DFT results

(110)-oriented Ni2PdCo2 surface (I4mm), 3.5 Å slab; r2SCAN; work function Φ: 4.79 eV
Cu3Au-type PtCu3, Rh_Cu defect, 1 out of 24; r2SCAN; D(E) averaged from about 0.4 eV below to about 0.4 eV above EF: 0.469 states/eV per atom
InGa2AlO6 (R3), Cd substituting for Al, 1 in 4; LDA (remark: doubtful: it includes the strain energy of another functional's geometry); substitution energy E_sub: 7.64 eV
2H-silicon carbide (P6_3mc), V_C^{0} defect, +1.5% biaxial strain in the (0001) plane, 36-atom supercell; PBE+D4 (remark: doubtful); M_tot per cell: 0.221 μB; maximum spin magnetic moment on a single atom: 0.017 μB
TiMg2GeO6 (R3), Sb_Mg defect (site 1 of 2), 1 out of 8; PBEsol (remark: doubtful); M_tot per cell: 0.344 μB; maximum spin magnetic moment on a single atom: 0.053 μB
SnHfO4 (P2_1/m); PBE; ρ_calc: 8.396 g cm⁻³; mean nearest-neighbour distance: 2.062 Å; lattice parameter along the a axis: 5.494 Å; unit cell dimension b: 3.490 Å; unit cell dimension c: 7.622 Å; angle between the a and c axes of the conventional cell: 102.2 degrees
HfSiO4 (hafnium silicate) (Cmmm); HSE06@PBE; calculated direct gap Eg,dir: 3.716 eV
Ga3Co2Ir (P4/mmm); PBEsol; calculated energy band gap: 0.00 eV
RbC8 (rubidium graphite) (P6/mmm), (10-10) surface, 12.8 Å slab; PW91; work function Φ: 2.48 eV
(100)-oriented Ca4PSbO surface (I4mm), 11.3 Å slab; PBEsol; mean nearest-neighbour distance: 2.537 Å; separation of the film's two opposite outermost atomic planes: 9.514 Å; shortest interatomic distance d_min: 2.260 Å
(0001)-oriented ilmenite magnesium titanate surface, 9.2 Å slab; PBEsol; mean nearest-neighbour distance: 1.888 Å; separation of the film's two opposite outermost atomic planes: 7.277 Å; shortest interatomic distance d_min: 1.836 Å
SnSi5Ge6 (P3m1), V_Ge^{0} defect (site 5 of 6), 36-atom host supercell; PBEsol; avg. 1NN radial relaxation around the defect (+ outward, − inward): -0.415 Å; largest displacement of a host atom: 0.831 Å
NbTiBa2O6 (P4/mmm), Ti_Ba^{0} defect, 30-atom supercell, referenced to the pure elements; MACE-MPA-0 (machine-learned potential); E_form: 3.19 eV
LiGaO2 (lithium gallate) (P4/mmm); GW (G0W0@PBE); calculated energy band gap: 2.75 eV [experiment: LiGaO2 (Pna21): band gap 5.2 eV]
MoSeTe (R3m), free-standing 2D crystal, 3 monolayers; LDA (remark: doubtful); VBM depth below vacuum: 5.53 eV
Pb2SnI6 (P3m1), Bi substituting for Pb (site 2 of 2), 1 in 8; vdW-DF-C09 (remark: doubtful: the moment doesn't fit the electron count, so bands are partly filled on this k-mesh); M_tot per cell: 0.600 μB; maximum spin magnetic moment on a single atom: 0.296 μB